Calculated properties

## Hg3STe2 (P63mc, #186)
PET-OMAD-S (machine-learned potential) results
formation energy per atom: -0.12 eV/atom